[r²SCAN] GeSe2O6 in P21/c: shortest bond length from O to its first coordination sphere = 1.710 angstrom, largest O–ligand distance in the first coordination shell = 1.899 angstrom
[rVV10] TaNbPt2S6Se2 in Cm, (001) plane strained biaxially by -1.5%: near-Fermi-level density of states (DOS, window half-width ≈ 0.4 eV) = 0.404 states/eV per atom, E_strained − E_unstrained = 3.044 meV per atom, direction-averaged in-plane stress σip (positive for tension) = -1.659 GPa
[r²SCAN] intermetallic Y3NbRu4 in P4/mmm: mean atomic volume = 18.5 Å^3/atom
[r²SCAN] Sn2SiC in P3m1, -1% uniaxial strain along [0001]: near-Fermi-level density of states (DOS, window half-width ≈ 0.2 eV) = 0.115 states/eV per atom